Computed values

Crystal  Symmetry  Case  Functional  Remark  Result
(110) In2Sc3N5 surface  I4/mmm  4.5 Å film  LDA  -  ionization energy 4.43 eV
CdI2-type IrTe2  -  nanosheet, 3 layers  PBE  -  density of electronic states g(E) within roughly 0.2 eV on either side of the Fermi level 0.714 states/eV per atom
In4TeSeS2  Cm  nanosheet, 2 layers  rev-vdW-DF2  doubtful  ionization energy 5.60 eV
In4CuAg  I422  Mg dopant on an Ag site, 25% Mg  PBE  -  density of electronic states g(E) within roughly 0.4 eV on either side of the Fermi level 0.404 states/eV per atom
Mg2AsCl  R3m  (11-20) surface, 8.7 Å film  SCAN  doubtful: it includes the strain energy of another functional's geometry  surface energy per unit area 0.37 J m-2
KMo2AgC2  P-6m2  -  PBEsol  -  single-crystal elastic constant C33 214.5 GPa; single-crystal elastic constant C44 37.49 GPa
GeSi5N8  Pm  -  r2SCAN  -  ε(0) 7.9
B2SbAs  R3m  neutral missing B atom (next to 1 As and 3 Sb), 32-atom cell, from the pure elements  LAK  doubtful: it includes the strain energy of another functional's geometry  E_f 0.98 eV
SnSi3  P21/m  -  PBEsol  -  density of electronic states g(E) within roughly 0.4 eV on either side of the Fermi level 0.196 states/eV per atom
Fe3Ni5B4  Pm  -  LDA  doubtful: it includes the strain energy of another functional's geometry  formation energy per atom -0.29 eV per atom
CoFe7  Im-3m  -  PBE  -  magnetic moment 2.30 μB per atom
Hf12AsS20Se3  R3  -  r2SCAN+D3(BJ)  -  largest local magnetic moment (spin contribution) 0.276 Bohr magnetons
(101) V4ScN5 surface  P4/mmm  11.3 Å film  PBE  doubtful: the cells may differ in a second way, such as a distortion that only some of them made, so their differences needn't come from the stated change  vacuum work function 2.88 eV
LuLaTe6  Amm2  -  PBE+D3(BJ)  -  formation energy per atom -0.97 eV per atom
Hg4Te3Se  P-43m  -  PET-MAD-S 1.6+D3(BJ) (machine-learned potential)  -  G_Hill 11.00 GPa; VRH Young's modulus 30.38 GPa; highest Γ-point phonon frequency of the simulation cell 154.0 cm⁻¹; mixing enthalpy with respect to F-43m HgTe and F-43m HgSe 7.173 meV per atom; ν_VRH 0.381; longitudinal sound velocity vl (polycrystalline) 2.697 km s⁻¹
(001) KSbSe2 surface  P2/c  12.5 Å film  LDA  -  EA 4.14 eV
GeSi4C  P3m1  neutral missing Si atom (site 2 of 4), 24-atom cell  PBE  -  density of electronic states g(E) within roughly 0.4 eV on either side of the Fermi level 0.168 states/eV per atom
fcc Sc  -  -  r2SCAN+rVV10  -  density of electronic states g(E) within roughly 0.4 eV on either side of the Fermi level 1.788 states/eV per atom
GeSb2Te4  R3m  In dopant on a Ge site, 1 in 4  rev-vdW-DF2  -  substitution energy -0.28 eV
Sb4S3Se3  P21/m  Cd dopant on a Sb site (6-fold site), 12.5% Cd  r2SCAN+D3(BJ)  -  lattice constant a 10.79 angstrom; unit cell dimension b 3.895 angstrom; unit-cell edge length c 12.16 angstrom; average distance from the impurity site to the 6 nearest atoms 2.786 angstrom; relative change in volume per atom -2.063 %
In2Ga4SeS5  -  neutral S vacancy (site 1 of 5) in a sheet, 36-atom cell  PBE+D3  doubtful  ionization energy 5.30 eV
MoW3Si8  P2/m  neutral missing W atom (site 2 of 2), 24-atom cell  AM05  -  density of electronic states g(E) within roughly 0.4 eV on either side of the Fermi level 0.108 states/eV per atom
(110) B2 AlFe surface  -  10.2 Å film  optB86b-vdW  -  density of electronic states g(E) within roughly 0.2 eV on either side of the Fermi level 1.051 states/eV per atom; electron spin polarization in an energy window around EF -54.50 %; largest local magnetic moment (spin contribution) 1.913 Bohr magnetons
Mg2SnGeO6  R3  neutral Mg vacancy (site 1 of 2), 40-atom cell  RPBE  -  net magnetic moment of the simulation cell (spin only) 2 Bohr magnetons; largest local magnetic moment (spin contribution) 0.195 Bohr magnetons